We ran optB88-vdW//rev-vdW-DF2 on the reaction SiH2N(CH3)2* → SiHN(CH3)2* + H* on Ni/Si-terminated NiSi(010) (axes b < a < c) (remark: not checked against measurements) and found that its reaction energy (each species adsorbed separately) is -0.46 eV.
We ran dielectric-dependent range-separated hybrid r2SCAN on F_Se point defect in suspended monolayer GaSe and found that its highest stable charge is 1 e and its lowest stable charge is -1 e.
When the conversion of adsorbed CCHCH(O)CHCHC and adsorbed oxygen into adsorbed CCHCHC(O)CHC and adsorbed OH on Ru(10-15) is calculated with optB88-vdW//rev-vdW-DF2 (remark: not checked against measurements), the reaction energy (each species adsorbed separately) is -0.31 eV.
We ran PBEsol ΔSCF on r2SCAN+rVV10 geometries on a surface Co atom (bonded to 9 Co, and to Mo of the adsorbate; level with the adsorbate-free surface's top heavy atom) beside reacted Mo(CO)6 (split into C5MoO5 (on Co) and CO (on Co)) on bare Co(0001) slab (areal coverage of 1.19 per square nanometer) (remark: its lab check passed, but had no case like this; other products may be lower; about the mean of a spin-split line) and found that its core-level Co 2p3/2 binding-energy shift (relative to the substrate's own line) is -0.11 eV.
We ran r2SCAN on an adsorbed vanadium atom on the Al-terminated (101) facet of Al₃V in the D0_22 phase (ideal bulk truncation, energetically most favorable termination) (remark: not checked against measurements; its lowest form is V on Al's site plus Al adatom; uses lower magnetic states in which it wasn't relaxed; this ideal face wouldn't be stable in equilibrium) and found that its effective formation energy (against the bulk, stoichiometric crystal at 300 °C) is 0.25 eV.
When (CH₃)₃CNH₂ adsorbed on NH-precovered Rh(111) with 7.9 NH per nm² (1.01 nm² of surface per periodic cell) is calculated with rev-vdW-DF2 (remark: this method missed its lab check on clean surfaces), the adsorption energy (negative if bound) is -0.56 eV.
When a C atom (in C2H5; bonded to 2 H and C, and to Si of the surface; one of 2 alike) of reacted AlEt3 (split into C2H5Al (on Co and Si) and 2 × C2H5 (on Si)) on adsorbate-free CoSi₂(111) cut to expose an intact Si-Co-Si sandwich layer (areal coverage of 0.91 per square nanometer) is calculated with r2SCAN ΔSCF on r2SCAN+rVV10 geometries (remark: not checked against measurements; other products may be lower), the core-level C 1s binding-energy shift (relative to C bonded to 2 H, C and Al in gaseous AlEt3, after adding the adsorbate-free surface's work function) is -0.70 eV, the initial-state part of the C 1s shift (relative to C bonded to 2 H, C and Al in gaseous AlEt3, after adding the adsorbate-free surface's work function) is 1.75 eV and the final-state (screening) part of the C 1s shift (relative to C bonded to 2 H, C and Al in gaseous AlEt3, after adding the adsorbate-free surface's work function) is -2.45 eV.
We ran r2SCAN+rVV10 on the etch step PF3(g) → F (on 1 Hf) + PF2 (on 2 Hf and 1 O) (PF3 breaking its P-F bond) on bare (-111) surface of monoclinic HfO₂ (simulation cell with a 1.31 nm² cross-section parallel to the surface) (remark: the path starts from an adduct) and found that its zero-point correction to the adsorption energy before reaction is 0.03 eV.
We ran PBEsol on monoclinic P21/c HfO₂ doped with 3.12% Te on the cation sites (unstressed, disorder represented by a single Hf₃₁TeO₆₄ quasirandom cell) (remark: not checked against measurements) and found that its shortest edge of the pseudocubic cell is 5.108 Å, its middle edge of the pseudocubic cell is 5.179 Å and its longest edge of the pseudocubic cell is 5.287 Å.
When interstitial H (charge -1; 2.3 Å into the amorphous SiO2 from the interface; nearest its centre are H at 0.0 Å, Si at 1.4 Å and O at 2.1 Å) in a stack of monoclinic HfO2(001) on amorphous SiO2 is calculated with PBEsol on HSE06 geometries (remark: atoms' shifts narrowly missed their lab check; one small model of the interface; includes a wider rearrangement of the stack; atoms move off their sites), the initial-state Si 2p binding-energy shift caused by the defect (one atom 3.6 Å from the defect's centre) is -0.25 eV, the initial-state Si 2p binding-energy shift caused by the defect (one atom 3.7 Å from the defect's centre) is -0.30 eV, the initial-state Si 2p binding-energy shift caused by the defect (one atom 3.8 Å from the defect's centre) is -0.31 eV and the initial-state O 1s binding-energy shift caused by the defect (one atom 3.9 Å from the defect's centre) is 0.07 eV.
We ran PBEsol on r2SCAN geometries on an Ru atom inserted into amorphous ZrO₂ (charge q = 0, average of all cells) (remark: not checked against measurements; a learned potential made the glass; an electronic state is unsure) and found that its barrier to migrate 10 Å from its lowest site is 2.40 eV.
We ran B2GP-PLYP-D3(BJ)//ωB97X-D3(BJ) on gaseous GaCl2(NC4H8) (name: dichloro(pyrrolidino)gallium) (remark: not checked against measurements) and found that its adiabatic ionization energy is 8.07 eV, its adiabatic electron affinity is 1.14 eV and its anion vertical detachment energy is 2.25 eV.
We ran RPBE//r2SCAN+rVV10 on the etch reaction CaO(s) + 2 H(Me2amd)(g) → Ca(Me2amd)2(g) + H2O(g) (Me2amd = N,N'-dimethylacetamidinate) of CaO(s) (space group Fm-3m) (remark: only r2SCAN+rVV10 has a lab check's verdict) and found that its overall reaction energy per atom removed is 1.34 eV.
When the reaction O-[C4H12NSi]* + WF6 → O-WF5* + [C4H12NSi]F at a full inhibitor layer of bis(dimethylamino)dimethylsilane (bound by SiMe2(NMe2)2 + H* → SiC4H12N* + C2H7N; 1.8 per nm²), less one molecule per cell, on amorphous Al₂O₃ with 7.2 OH per 100 Å² of surface (cell footprint 1.11 nm²) is calculated with r2SCAN+rVV10 (remark: an unconfirmed saddle; one patch of a glass that a learned potential made; other bonds change too; the slab has a lower form), the Bader charge of the reacting O atom at the transition state is -1.30 e, the Bader charge of the reacting Si atom at the transition state is 3.10 e, the Bader charge of the reacting W atom at the transition state is 3.40 e and the Bader charge of the reacting F atom at the transition state is -0.80 e.
We ran HISS on oxygen vacancy (V_O) close to the interface between amorphous Al₂O₃ and amorphous In₃GaZn₂O₈ (d = 2.0 Å from interface 1 into a-Al₂O₃, first shell 2 Al / 1 In, EF = EV (a-In₃GaZn₂O₈), μ ref. O₂ molecule) (remark: one site in one model; includes a wider rearrangement of the stack; not converged with the cell's size; not checked against measurements) and found that its formation energy (charge +1) is 2.21 eV and its formation energy (charge 0) is 4.98 eV.
When the Σ19 (532)[-111] symmetric tilt grain boundary in bcc Mo is calculated with r2SCAN + Landauer transport (remark: this method missed its lab check; may not be converged), the specific resistance is 0.766 fΩ m², the mean electron reflection probability is 47.8 % and the Landauer conductance per area is 0.6242 ×10¹⁵ S/m².
When the gas-phase dissociation BMe2(O2CH) → BMe2 + O2CH is calculated with PBE0-D3(BJ)//ωB97X-D3(BJ) (remark: not checked against measurements), the bond dissociation energy at 0 K is 5.47 eV.
We ran LC-ωPBE-D3(BJ)/SMD//B3LYP-D4 on HCl attack on a Sc(OH)₂(H₂O)-OSc(OH)₂(H₂O) cluster representing Sc₂O₃ with Sc–O bond rupture in aqueous medium (via initial addition of the incoming ligand to the metal, 1 M etchant as a preformed complex, 3 added explicit waters) (remark: this method missed its lab check; includes the metal's uptake of water; the metal may hold too few waters; forms with a further bridge, which can be much lower, were left out) and found that its Gibbs energy of the reactant complex relative to the separated reactants (25 °C) is -97.5 kJ/mol, its Gibbs energy of the first transition state relative to the separated reactants (Sc-Cl forms, 25 °C) is -85.1 kJ/mol, its Gibbs energy of the intermediate relative to the separated reactants (with the bond whole and a new group other than water on the metal, 25 °C) is -113.9 kJ/mol, its Gibbs energy of the second transition state relative to the separated reactants (Sc-O breaks, 25 °C) is -51.1 kJ/mol and its Gibbs energy of the product complex relative to the separated reactants (25 °C) is -82.3 kJ/mol.
When the gas-phase dissociative electron attachment e⁻ + SMe → H2CS + H⁻ (parent molecule: methanethiyl radical) is calculated with B2GP-PLYP-D3(BJ)//ωB97X-D3(BJ) (remark: not checked against measurements), the thermochemical threshold energy at 0 K is 1.70 eV.
We ran r2SCAN on La on Zr's site in a stack of monoclinic ZrO₂(010) between TiN(001) electrodes with 5.5 more O per nm² (at interface 1, 2.8 Å from the electrode's outer plane, bonded to 7 O, 9.2×10¹³ per cm²) (remark: one site in one model) and found that its number of Bader electrons that the electrode gains from the defect is -0.21, its length of the La atom's shortest bond, to O is 2.22 Å and its Bader charge of the La atom is 2.15 e.
We ran r2SCAN+rVV10 on a loss peak (mostly the O-H stretch of hydrogen-bonded OH bonded to Si) in the infrared difference spectrum (after less before, reacting groups only, field normal to the surface, 20 cm-1 line width) of the step O-H* + SiMe2(NMe2)2 → O-SiMe(NMe2)2* + CH4 on amorphous SiO2 with 4.1 OH per nm² (1.5 nm² cell) (remark: such values missed their lab check in r2SCAN+rVV10; one small patch, and a learned potential made the glass; the product may have lower forms) and found that its harmonic wavenumber is 3604 cm-1.
We ran RPBE on r2SCAN geometries on indium diffusion by exchange with a vacancy in TiSi₂ (titanium disilicide) (space group Fddd, orthorhombic) (Si-site substitutional–vacancy pair, vacancy also on the Si site, a shortest and c longest axis) (remark: not checked against measurements) and found that its solute-vacancy binding energy (positive if they attract) is 0.44 eV.
We ran scalar-relativistic r2SCAN on a two-atom system of uncharged Kr and La in free space (lowest electronic state found, unrestricted calculation) and found that its net number of unpaired spins (1.4 Å apart) is 3, its net number of unpaired spins (1.5 Å apart) is 3, its net number of unpaired spins (1.6 Å apart) is 3, its net number of unpaired spins (1.8 Å apart) is 1, its net number of unpaired spins (2 Å apart) is 1 and its net number of unpaired spins (2.2 Å apart) is 1.
We ran r2SCAN-D4//ωB97X-D3(BJ) on the gas-phase dissociative ionization e⁻ + HfF4(PH3) → HfF3(PH3)⁺ + F + 2 e⁻ (remark: not checked against measurements) and found that its thermochemical threshold energy at 0 K is 13.03 eV.
When one H2O molecule in silicon-rich amorphous SiN:H network in which H makes up 13% of the atoms (Si₅₂N₅₆H₁₆ cell) (most stable site in a single supercell, center 2.13 Å from the nearest unperturbed host atom, shortest guest–host distance d(H–H) = 1.71 Å, static) is calculated with r2SCAN+rVV10 (remark: the glass is a bond-switching model; for the intact gas, which may also react with the glass), the harmonic wavenumber of the guest with the glass held still (7th highest mode) is 170 cm-1, the harmonic wavenumber of the guest with the glass held still (8th highest mode) is 160 cm-1 and the harmonic wavenumber of the guest with the glass held still (9th highest mode) is 80 cm-1.
We ran harmonic transition-state theory on r2SCAN+rVV10//rev-vdW-DF2 on H loss from CNH* to give CN* and H* on the N-terminated (10-11) facet of epsilon-TaN (remark: the same calculation in rev-vdW-DF2 missed its lab check on barriers; a much lower path may exist) and found that its log10 of the forward rate constant in s⁻¹ (200 °C) is 2.4, its log10 of the forward rate constant in s⁻¹ (300 °C) is 4.4, its log10 of the forward rate constant in s⁻¹ (400 °C) is 5.8 and its log10 of the backward rate constant in s⁻¹ (300 °C, per site at unit coverages) is -2.9.
We ran transition-state theory on rev-vdW-DF2//r2SCAN+rVV10 on the reaction [C4H10O3Si]H* + MoCl5 → [C4H10O3Si]MoCl4* + HCl at a full inhibitor layer of butyltrihydroxysilane (bound by Si(nBu)(OH)3 → SiC4H11O3* + ½ H2; 5.4 per nm²), less one molecule per cell, on W(110) (clean surface) (in-plane cell area 1.48 nm², pressure of the gas 10 Pa) (remark: not checked against measurements; an unconfirmed saddle; each molecule is taken to wait as the bound ion; the adsorbed precursor is ionized, so this holds only at about one per cell; the reference layer relaxed to a lower form; with estimated vibrations) and found that its Arrhenius activation energy of the reaction from the adsorbed state (400 °C) is 1.24 eV and its log10 of the rate constant of the reaction from the adsorbed state in s⁻¹ (400 °C) is 2.1.
We ran LAK on r2SCAN geometries on the O atom (of those within 4 Å) whose 1s level changes most at an O vacancy (charge 0) in amorphous In-Ga oxide (In:Ga = 2:1) (remark: such values missed their lab check; a learned potential made the glass; some sites may ionize in a larger cell; some sites include a lasting rearrangement of the glass) and found that its size of the quadrupole coupling C_Q of ¹⁷O (mean over 6 sites) is 4.01 MHz, its size of the quadrupole coupling C_Q of ¹⁷O (lowest of 6 sites) is 2.22 MHz, its size of the quadrupole coupling C_Q of ¹⁷O (highest of 6 sites) is 5.04 MHz and its scatter (1σ) of the size of the quadrupole coupling C_Q of ¹⁷O (over 6 sites) is 1.04 MHz.
When the reaction [Ni(H₂O)₆]²⁺ + C₆H₅O₃⁻ ⇌ [Ni(C₆H₅O₃)(H₂O)₄]⁺ + 2 H₂O in aqueous solution (ligand, in any protonation state: maltolate) is calculated with LC-ωPBE-D3(BJ)/SMD//B3LYP-D4 with no outer waters (remark: the same calculation in ωB97M-V/SMD missed its lab check; the method's mean absolute error on like measurements is 8.8 log units), the log10 of the binding constant at 25 °C is 16.8.
When the gas-phase dissociative electron attachment e⁻ + Ti(NHMe)(OMe)3 → Ti(OMe)3 + NHMe⁻ is calculated with PBE0-D3(BJ)//ωB97X-D3(BJ) (remark: not checked against measurements), the thermochemical threshold energy at 0 K is 2.79 eV.
We ran HSE06 (relaxed in HSE06) on O interstitial in an amorphous Ga-Zn mixed oxide (Ga:Zn = 2:1 by moles of metal) (at a site where it rests at charge 0 as a peroxide ion, with O bonded to Ga at 1.92 Å, Zn at 1.96 Å, and O bonded to Ga at 1.87 Å) (remark: a learned potential made the glass; not checked against measurements, and a related check on crystals missed; the RPA puts such levels lower in energy; one site in one model) and found that its transition level below conduction band (0/-2) is 1.86 eV.
We ran PBEsol on magnesium- and tin-codoped wurtzite AlN, with 8.33% and 8.33% of cation sites occupied, respectively (unstressed, disorder represented by a single Al₄₀Mg₄Sn₄N₄₈ quasirandom cell) (remark: the same calculation in HSE06 missed its lab check) and found that its calculated band gap (counting any defect levels) is 2.33 eV.